{"compound": "chalcopyrite CuBSe2", "space_group": "I-42d", "system": "In substituting for Cu, 1 in 10", "method": "r²SCAN+D3(BJ)-ATM", "computed maximum bandgap in the neighbourhood of the Fermi energy [eV]": 0.905, "computed E_gap (HOMO-LUMO) [eV]": 0.460}
{"compound": "orthorhombic CaTiO3", "system": "zinc substitutional on calcium (Zn_Ca), 1 in 8", "method": "CAM-B3LYP", "computed maximum bandgap in the neighbourhood of the Fermi energy [eV]": 7.316, "computed E_gap (HOMO-LUMO) [eV]": 7.316, "measured": "undoped CaTiO3 (orthorhombic, Pnma): band gap = 3.6 eV"}